FeGaRh$_2$O$_6$ in P$\bar{6}$m2 was studied in r2SCAN+U, where its density equals 6.67 g/cm³ and its energy above competing phases equals 38 meV/atom.

Experiment gives Ca3SiO5 (hexagonal, R3m) a density of 3.224 g/cm³. Within r2SCAN meta-GGA, Ca$_3$SiO$_5$ (tricalcium silicate) in P6$_3$mc is found to have a density of 3.10 g/cm³, an energy above competing phases of 28 meV/atom and a cohesive energy of 6.07 eV/atom.

NaCuO$_2$ (sodium cuprate(III)) in R$\bar{3}$m was studied in r2SCAN+U, where its density equals 4.91 g/cm³ and its energy above competing phases equals 38 meV/atom.

SrNi$_2$H$_6$ in P6/mmm was studied in r2SCAN meta-GGA, where its density equals 4.44 g/cm³, its energy above competing phases equals -54 meV/atom, its cohesive energy equals 3.13 eV/atom and its states at Fermi level equals 0.22 per eV per atom.

Within r2SCAN meta-GGA, NaMg$_2$ in Fd$\bar{3}$m is found to have a density of 1.43 g/cm³, a cohesive energy of 1.41 eV/atom and a states at Fermi level of 0.411 per eV per atom.

CuSn$_2$O$_3$ in I4/mmm was studied in r2SCAN+rVV10, where its density equals 7.62 g/cm³, its energy above competing phases equals 254 meV/atom, its cohesive energy equals 4.48 eV/atom and its states at Fermi level equals 0.07 per eV per atom.

Within r2SCAN meta-GGA, Hf$_4$PtSi$_5$ in P4/m is found to have a density of 10.70 g/cm³, an energy above competing phases of 209 meV/atom, a cohesive energy of 6.10 eV/atom and a states at Fermi level of 0.66 per eV per atom.

Ta$_4$Ni$_7$Ir$_7$Se$_2$ in Immm was studied in r2SCAN+rVV10, where its density equals 14.98 g/cm³, its cohesive energy equals 6.84 eV/atom and its states at Fermi level equals 0.508 per eV per atom.

CuNiF$_8$ in P2/c was studied in r2SCAN meta-GGA, where its density equals 4.11 g/cm³, its energy above competing phases equals 87 meV/atom and its cohesive energy equals 2.93 eV/atom.

Fe$_3$Rh$_4$In in Im$\bar{3}$m was studied in r2SCAN meta-GGA, where its density equals 10.14 g/cm³, its energy above competing phases equals 49 meV/atom, its cohesive energy equals 5.03 eV/atom and its states at Fermi level equals 0.61 per eV per atom.

Within r2SCAN meta-GGA, Mn4CuZnGa2 in R-3m is found to have a density of 7.18 g/cm³, an energy above competing phases of 40 meV/atom, a cohesive energy of 3.13 eV/atom and a states at Fermi level of 0.39 per eV per atom.

Within r2SCAN+rVV10, Ag5PO4 in P-1 is found to have a density of 7.38 g/cm³, an energy above competing phases of 35 meV/atom, a cohesive energy of 4.05 eV/atom and a states at Fermi level of 0.08 per eV per atom.